First-principles data

Crystal & Symmetry & System & Theory & Result \\
\hline
GaNiSc2 & P4/mmm & - & PBEsol & calculated E_gap 0.00 eV \\
BAl6P2As5 & Imm2 & -0.5% biaxial strain in the (001) plane & r2SCAN & effective mass of electrons 0.36 m₀ \\
FeNb2V3 & R-3m & - & r2SCAN & lattice parameter along the a axis 5.027 Å; cell parameter along the c axis 11.90 Å; crystal density 7.541 g/cm^3; mean nearest-neighbor separation 2.593 Å; smallest first-neighbour distance of vanadium 2.458 Å; maximum first-shell V–neighbour separation r_max 2.514 Å \\
C10H8N2 & P21/c & - & HSE06+D3 & calculated lowest direct band-gap energy E_dir 4.223 eV \\